Computed values

When Co₂NiAg₃ (space group P3m1, #156) is calculated with MGGAC, the net spin moment is 0.73 Bohr magnetons per atom.
When ZrWCSi (space group R3m) is calculated with SOGGA11, the cell volume per atom is 14.9 A^3/atom.
When Lu₂CuO₄ (space group I4/mmm, #139) is calculated with r2SCAN-L, the DOS within ~0.2 eV of EF is 0.100 states/eV per atom.
We ran GW (G₀W₀@r2SCAN) on BeZn3S2Se2 (space group R3m) and found that its theoretical bandgap is 3.29 eV.
We ran LAK on La₂GeBr₂ (space group P3̄m1, #164) ([11̄00], [112̄0] shear strain component = +2.25%) (remark: doubtful) and found that its electron band mass is 0.36 m_e.
We ran r2SCAN+SOC on PtPdAuGa (space group P4mm, #99) and found that its cell volume per atom is 15.3 A^3/atom.
When In3Sc2N5 (space group C2/m) (+2% uniaxial strain along [001]) is calculated with PBEsol, the theoretical bandgap is 1.24 eV.
When Hf₅ZrSe₃ (space group R3, #146) (using the Hf₅ZrS₃ cell parameters) is calculated with r2SCAN, the elastic constant C33 is 284.9 GPa, the elastic constant C44 is 120.9 GPa, the Poisson's ratio (Voigt–Reuss–Hill average) is 0.351, the speed of sound (longitudinal, polycrystalline) is 4.559 km/s, the transverse elastic wave velocity in the polycrystal is 2.182 km/s and the θD^el is 271.5 K.